Computed values

Formula & Space group & Method & Refractive index at long wavelengths & Electronic permittivity & Refractive index at 589 nm & Birefringence at long wavelengths & Birefringence at 589 nm & Abbe number \\
\hline
monoclinic TiF$_4$ (titanium tetrafluoride) & C2/c, #15 & r²SCAN+rVV10 shifted to the HSE06 gap & 1.61 & 2.60 & 1.63 & 0.075 & 0.079 & 48 \\